DFT results

Calculations on a 4-layer stack of InSe in AbbA BaaB AbbA BaaB stacking (sites lettered from the bottom, anions in capitals) with rev-vdW-DF2 (remark: not checked against measurements) yield a valence band maximum relative to the vacuum above of -5.664 eV and a conduction band minimum relative to the vacuum above of -5.031 eV. With rev-vdW-DF2, we obtain for an antiparallel bilayer of H-MoTe2 in AbA CbC stacking (sites lettered from the bottom, anions in capitals) (remark: not checked against measurements) a valence band maximum relative to the vacuum above of -5.088 eV and a conduction band minimum relative to the vacuum above of -4.020 eV. With rev-vdW-DF2 with spin-orbit coupling, we obtain for monolayer SnSe2 on a polar monolayer of α-In2Se3-type Ga2Se3 (1×1 on 1×1 cells, the polar layer strained to fit, the polar layer's dipole towards SnSe2, which lies on its fourfold side) (remark: not checked against measurements; rough, as the gap is nearly or fully closed) a valence band maximum relative to the vacuum above (at 0.29 of the way from Γ to M) of -5.451 eV, a share of the valence band maximum on layer 1 from the bottom of 100 %, a share of the valence band maximum on layer 2 from the bottom of 0.00 %, a conduction band minimum relative to the vacuum above (at M) of -5.443 eV, a share of the conduction band minimum on layer 1 from the bottom of 7 % and a share of the conduction band minimum on layer 2 from the bottom of 93 %. Calculations on a MoS2/WS2/WS2 trilayer with AbA BaB AcA stacking (bottom to top) (site order bottom to top, uppercase = anion, coherently strained layers) with r2SCAN+rVV10 (remark: not checked against measurements) yield a valence band maximum relative to the vacuum above (at Γ) of -5.466 eV, a share of the valence band maximum on layer 1 from the bottom of 12 %, a share of the valence band maximum on layer 2 from the bottom of 57 %, a share of the valence band maximum on layer 3 from the bottom of 31 %, a conduction band minimum relative to the vacuum above (at K) of -4.413 eV and a share of the conduction band minimum on layer 1 from the bottom of 100 %.